First-principles data

## Mn1 O11 Rb2 U3 in R-3c
r²SCAN+U results
G-modulus: 43.9 GPa
elastic modulus (E): 116 GPa
Poisson's ratio (μ): 0.32
mass per unit volume: 7.24 g/cc
B: 101 GPa
A^U: 0.39

## Ba1 Mg2 Si2 Sr1 in P4mm
DFT-r2SCAN results
G-modulus: 28.8 GPa
elastic modulus (E): 69.9 GPa
Poisson's ratio (μ): 0.21
mass per unit volume: 3.35 g/cc
B: 39.9 GPa
A^U: 0.43

## ordered BaIn0.5Al0.5 in Imm2
DFT-r2SCAN results
G-modulus: 16.1 GPa
elastic modulus (E): 40.5 GPa
Poisson's ratio (μ): 0.26
mass per unit volume: 4.87 g/cc
B: 27.5 GPa
A^U: 0.86

## Ge1 In1 La1 S4 in P2_1
r²SCAN+rVV10 results
G-modulus: 14.2 GPa
elastic modulus (E): 35.1 GPa
Poisson's ratio (μ): 0.23
mass per unit volume: 4.16 g/cc
B: 21.2 GPa
A^U: 0.89